Computed values

[GFN1-xTB (tight binding)] open-framework Si (Si24), -1% biaxial strain parallel to (010): computed band gap = 0.5 eV; vs measured: unstrained Si (Si24, orthorhombic, Cmcm): band gap = 1.3 eV (direct, approximate value)
[mTASK] CaGeTe₂ in R3̄m, under 3 GPa pressure: computed band gap = 1.9 eV